{"formula": "SnWO₅", "sg": "Amm2, No. 38", "case": "constrained to the IrWO₅ lattice", "xc": "r2SCAN", "remark": "without LO-TO splitting", "ω_max(Γ) [cm⁻¹]": 1055}
{"formula": "ordered Cd₀.₅Zn₀.₅SnSb₂", "sg": "I4̄, No. 82", "case": "external pressure of 4.5 GPa", "xc": "r2SCAN", "minimum optical phonon frequency ω_min at the Γ point (imaginary modes negative) [cm⁻¹]": 28.94}
{"formula": "Li₂BiSbTe₄", "sg": "P2/m, No. 10", "xc": "PBEsol", "calculated min. direct gap [eV]": 0.820}
{"formula": "AgMg₂AlSe₄", "sg": "I4̄2m, No. 121", "xc": "PET-OMAD-S (machine-learned potential)", "minimum optical phonon frequency ω_min at the Γ point (imaginary modes negative) [cm⁻¹]": 45.56, "isotropic average of the lattice thermal conductivity tensor at 300 K [W/(m·K)]": 2.518, "κ_L perpendicular to c at 300 K [W/(m·K)]": 2.542, "κ_L,c(300 K) [W/(m·K)]": 2.470, "isotropic average of the lattice thermal conductivity tensor at 300 K in the absence of isotopic disorder [W/(m·K)]": 2.547}